Calculated properties

Q: What does r²SCAN give for AlAg$_{2}$Ba (Cmcm)?
A: The density of states within about 0.4 eV of the Fermi level is 0.589 states/eV per atom.